{"compound": "amorphous In-Ga-Zn oxide (In:Ga:Zn = 5:1:6)", "system": "O atom (neighbours Zn at 1.98 Å (which has 4 O), In at 2.07 Å (4 O), Zn at 2.09 Å (4 O), Zn at 2.13 Å (4 O); 2.54 Å from the defect) at an O vacancy (charge +2; the missing O was bonded to 2 In and 2 Zn; nearest metals In at 2.5 Å, Zn at 2.6 Å, Zn at 2.6 Å, Zn at 2.6 Å and In at 2.7 Å)", "method": "r2SCAN with half a core hole", "remark": "such values missed their lab check; a learned potential made the glass", "O K-edge XANES onset shift (same atom, with defect minus without) [eV]": -0.56, "ΔE_centroid (O K-edge XAS, relative to the same atom without the defect) [eV]": -0.30}